Computed values

Compound  Space group  Method  Result
TiPt6Cu5  Cmmm  r2SCAN  number of electrons in occupied 3d states per Ti atom 2.8; Ti 3d-band center vs. EF (occupied states) -3.16 eV; number of electrons in occupied 5d states per Pt atom 9.1; Pt 5d-band center vs. EF (occupied states) -3.41 eV; number of electrons in occupied 3d states per Cu atom 9.7; Cu 3d-band center vs. EF (occupied states) -2.50 eV
C14H8Br2N2O2Re  #2  r²SCAN+rVV10  number of electrons in occupied 2p states per C atom 2.5; barycentre of the filled part of the C 2p band referenced to the valence band edge Ev -5.90 eV; number of electrons in occupied 2p states per O atom 4.4; barycentre of the filled part of the O 2p band referenced to the valence band edge Ev -6.56 eV; number of electrons in occupied 4p states per Br atom 5.4; barycentre of the filled part of the Br 4p band referenced to the valence band edge Ev -2.48 eV
Y2Zn  #62  r2SCAN  number of electrons in occupied 4d states per Y atom 2.3; Y 4d-band center vs. EF (occupied states) -1.34 eV; number of electrons in occupied 3d states per Zn atom 9.9; Zn 3d-band center vs. EF (occupied states) -7.15 eV
Pu(HF2)F3  C2/c  r²SCAN+rVV10  number of electrons in occupied 2p states per F atom 5.4; barycentre of the filled part of the F 2p band referenced to the valence band edge Ev -3.89 eV
LaScCu2Sn2  P-3m1  r2SCAN  number of electrons in occupied 5d states per La atom 2.2; La 5d-band center vs. EF (occupied states) -2.02 eV; number of electrons in occupied 4f states per La atom 0.1; La 4f-band center vs. EF (occupied states) -1.46 eV; number of electrons in occupied 3d states per Sc atom 1.9; Sc 3d-band center vs. EF (occupied states) -2.14 eV
C11H16O3  #20  r²SCAN+rVV10  number of electrons in occupied 2p states per C atom 2.9; barycentre of the filled part of the C 2p band referenced to the valence band edge Ev -3.66 eV; number of electrons in occupied 1s states per H atom 0.7; barycentre of the filled part of the H 1s band referenced to the valence band edge Ev -3.85 eV; number of electrons in occupied 2p states per O atom 4.5; barycentre of the filled part of the O 2p band referenced to the valence band edge Ev -3.27 eV
Rb2AgCuBr4Cl2  I4/mmm  r²SCAN+U+rVV10  number of electrons in occupied 4p states per Br atom 5.5; Br 4p-band center vs. EF (occupied states) -2.19 eV; number of electrons in occupied 3p states per Cl atom 5.6; Cl 3p-band center vs. EF (occupied states) -2.35 eV
LaPd2In2  #139  r2SCAN  number of electrons in occupied 5d states per La atom 1.8; La 5d-band center vs. EF (occupied states) -2.11 eV; number of electrons in occupied 4f states per La atom 0.2; La 4f-band center vs. EF (occupied states) -1.59 eV; number of electrons in occupied 4d states per Pd atom 9.3; Pd 4d-band center vs. EF (occupied states) -3.13 eV